First-principles data

HSE06 run on La4PAsSb2 in P2/m, +0.5% uniaxial strain along [001] finished: computed electronic band gap = 0.0 eV
PBEsol run on In2Al5As6Bi in R3m, No. 160 finished: formation energy = -0.3 eV per atom
HSE06 run on ScHf2Ir3 in P4/mmm, No. 123 finished: bulk modulus B = 196 GPa
PBEsol run on InAl2BSb4 in P3m1 finished: formation energy = 0.2 eV per atom
PBEsol run on Rb2TeO2F4 in I4/m, No. 87, -2.4% uniaxial strain along [001] (remark: without LO-TO splitting) finished: highest optical phonon frequency at Γ = 809 cm-1
PBEsol run on HgGaAlTe2SSe in P1, No. 1 (remark: doubtful) finished: low-frequency dielectric constant = 14
r2SCAN+SOC run on vanadium ditelluride in P-3m1, No. 164 (remark: doubtful: the cells may be in different spin or electronic states, so their differences needn't come from the stated change) finished: total magnetic moment per atom = 0.4 μB/atom
LC-ωPBE run on Ge2C3 in C2/m, No. 12 finished: computed electronic band gap = 6.7 eV